First-principles data

r²SCAN gives a (001)-oriented surface of AlV2O4 (space group I41/amd) (half a layer of V2O4 termination above Al) a γ_surf of 2.00 J m⁻². r2SCAN+rVV10 gives a (001)-oriented surface of USb2O6 (space group C2/m) (O termination above Sb) a γ_surf of 0.30 J m⁻². r²SCAN predicts that the (001) surface of AgScCr2O8·2H2O (space group P-1) (ending in half a plane of Ag over O) has a γ_surf of 0.37 J m⁻². r²SCAN predicts that the (130) surface of Nb3GaC (space group Cmcm) (ending in Ga over Nb) has a γ_surf of 2.18 J m⁻². r²SCAN gives a (100)-oriented surface of ordered Cd0.2Zn0.8Se (space group I-4m2) (CdZn4Se5 termination above CdZn4Se5) a γ_surf of 0.40 J m⁻². r²SCAN gives a (11-2)-oriented surface of La(SO4)Cl (space group P21/c) (O termination above O) a γ_surf of 0.39 J m⁻². r²SCAN predicts that a (10-1)-oriented surface of alpha-Bi2O3 (space group P21/c) (Bi (out of BiO) termination above O (out of BiO) and Bi) has a γ_surf of 0.41 J m⁻². r2SCAN+rVV10 predicts that a (100)-oriented surface of Bi(HSeO3)(SeO3) (space group Cmc21) (2 O termination above BiHSe2O2) has a γ_surf of 0.30 J m⁻².